Simulation summary

| Formula | Symmetry | System | Method | Remark | Result |
|---|---|---|---|---|---|
| amorphous InGaZnO4 (cooled at 270 K/ps) | - | O atom (bonded to 1 In, 1 Ga and 1 Zn at 1.83 to 2.07 Å) (the lower in coupling of 2 such), defect-free, quenched sample 1 | r²SCAN with semicore states | such values missed their lab check; a learned potential made the glass | ¹⁷O C_Q -5.72 MHz |
| additional bismuth atom in the amorphous Si3N4 matrix | - | charge state +1, averaged over cells | DFT (r2SCAN) | not checked against measurements; a learned potential made the glass; the guest binds to a flaw of the glass in some cells; a lower path may be missing | barrier to diffuse 10 Å from its lowest-energy site 5.62 eV |
| reaction MoF5* + SiCl3* → MoF4* + SiCl3F* on Si-terminated hexagonal MoSi2(10-11) | - | - | harmonic transition-state theory on optB88-vdW//rev-vdW-DF2 | the same calculation in rev-vdW-DF2 missed its lab check on barriers; the surface itself rearranges; further bonds break past the saddle | log10(kf/s⁻¹) at 200 °C, per site at unit coverages -2.0; log10(kf/s⁻¹) at 300 °C, per site at unit coverages 0.7; log10(kf/s⁻¹) at 400 °C, per site at unit coverages 2.6; log10 of the reverse reaction rate per site in s⁻¹ at unit coverages and 300 °C -2.5 |
| reaction Rh(acac)3(g) + 3/2 CH3CH2OH(g) → Rh(s) + 3 Hacac(g) + 3/2 CH3CHO(g) | - | Hacac: acetylacetone (enol), acac: acetylacetonate | RPBE//rev-vdW-DF2 | this method missed its lab check, putting depositions too far uphill | E_elec(products) − E_elec(reactants) -0.15 eV; ΔrG at 200 °C, pi = 1 bar for every gas -2.23 eV; ΔrG at 300 °C, pi = 1 bar for every gas -2.61 eV; ΔrG at 400 °C, pi = 1 bar for every gas -2.97 eV |
| product complex for the gas-phase ligand-exchange reaction NbBr5 + AlI3 → NbBr4I + AlBrI2 | - | singlet state | PBE0-D3(BJ)//ωB97X-D3(BJ) | not checked against measurements | ΔH_298 with respect to the isolated reactants -94.1 kJ/mol |
| bare m-HfO2(-111) surface | - | surface O atom (bonded to 3 Hf, and to Mo of the adsorbate; 0.3 Å below the adsorbate-free surface's top heavy atom) beside intact adsorbed MoF6, areal coverage of 0.76 per square nanometer | r²SCAN+rVV10 | at best metastable, as a reacted form is lower | smallest bonded O–Hf distance 2.28 Å; max. O-Hf bond distance 2.55 Å; O–Mo bond length to the adsorbate 1.84 Å |
| Si0.5Ge0.5(100) 2×1 with a single F bonded to each dimer atom | - | etch step (*Ge)(*Si)SiF2 → the surface without it + SiF2(g) (SiF2 leaving; once the site has reacted with 1 F2), site with one Si initially bonded to two F (1.59, 1.59 Å), one Si (2.34 Å) and one Ge (2.38 Å), cell area 1.22 nm² | r²SCAN+rVV10 | one random arrangement of the alloy | zero-point vibrational energy correction to the reaction energy, final state the separated products -0.10 eV |
| the aqueous cleavage of the Si-N bond of Si(NH2)3-NHSi(OH)3 (a cluster model of silicon nitride) by water | - | 3 further explicit waters, in pure water, associative path | ωB97M-V/SMD//B3LYP-D4 | this method missed its lab check; the change with temperature is unreliable; probably overstates the barrier, as another protonated group would leave first; ωB97M-V's Si-N barriers are far below those from measured etch rates | Gibbs free energy barrier at 80 °C (largest rise from the reactants or any preceding minimum, including off-path minima) 67.6 kJ/mol; common logarithm of the transition-state theory (TST) rate per bond per second in pure water at 80 °C 2.9; Gibbs free energy barrier at 160 °C (largest rise from the reactants or any preceding minimum, including off-path minima) 70.6 kJ/mol; common logarithm of the transition-state theory (TST) rate per bond per second in pure water at 160 °C 4.4 |
| the gas-phase ligand exchange Mo(CH2CHCH2)Cp(CO)2 + Al(CH3)3 → Mo(CH2CHCH2)(CH3)(CO)2 + Al(CH3)2Cp | - | - | ωB97M-V//ωB97X-D3(BJ) | not checked against measurements | singlet TS enthalpy at 298 K with respect to the isolated reactants (step 1 of 2) 147.4 kJ/mol |
| TiO2 (rutile) | - | (111) film strained 25% of the way to the lattice of RhO2, space group Cmmm, the ideal rutile cell's axes a ≤ b | DFT-LDA | the same calculation in r2SCAN+rVV10 missed its lab check; r2SCAN+rVV10 missed a lab check of how strain shifts anatase's soft mode; undoped rutile TiO2 comes out much too soft | soft-mode frequency along the a axis 111 1/cm; polar soft-mode frequency ωSM along b 111 1/cm; frequency of the soft mode polarized along c 88 1/cm; soft-mode share of the a-axis lattice permittivity 0.65; relative contribution of the soft mode to the lattice dielectric constant along b 0.65; fractional soft-mode contribution to ε_ion along c 0.26 |
| AlIr | Pm-3m | substitutional Co on the Al sublattice at an anti-phase boundary on (110), R = 1/2[1-11], after in-plane sliding away from the ideal structure | DFT (r2SCAN) | not checked against measurements; an electronic state is unsure; the reference site may not be converged; a structure wasn't relaxed in its final electronic state | ΔE_seg (site adjacent to the fault plane, nearest position, negative = segregation favored) 0.486 eV; minimum segregation energy among sites near the fault, negative if attractive 0.433 eV |
| LiAl (lithium aluminide) | Fd-3m | Al-on-Li antisite | LAK + defect scattering theory | not checked against measurements | specific residual resistivity (dilute limit) 26.0 μΩ cm per at.% |